Simulation summary

Formula & Space group & Functional & Result \\
\hline
C₉H₁₄O₅ & P2₁, No. 4 & r2SCAN+rVV10 & m_e* (DOS) 18 m0; effective density of states at the conduction band edge at 300 K 1.9e+21 per cm³; CB1–CB2 separation 0.00 eV; hole effective mass m_p* 28 m0; m_dh* 18 m0; N_v at 300 K 2e+21 per cm³ \\
Mn₂FeNi & I-4m2, No. 119 & r²SCAN & R(450 nm) 59 %; R(550 nm) 55 %; R(633 nm) 52 %; R(650 nm) 52 % \\
Bi₂O₃ & R-3c, No. 167 & r2SCAN shifted to the HSE06 gap & direct-transition absorption onset at α = 1 × 10⁴ cm⁻¹ 3.70 eV; calculated optical absorption onset relative to E_g 0.43 eV; direct-transition absorption onset at α = 10 × 10⁴ cm⁻¹ 3.84 eV; linear absorption coefficient (direct transitions, 589 nm) 0.00 per μm; theoretical maximum power conversion efficiency of a 0.5 μm thick solar cell from direct absorption 0.5 % \\
CdI₂ & P-3m1, No. 164 & r2SCAN+rVV10 & in-plane (ab) hole effective mass 1.2 m0; hole mass parallel to the c-axis 3.2 m0 \\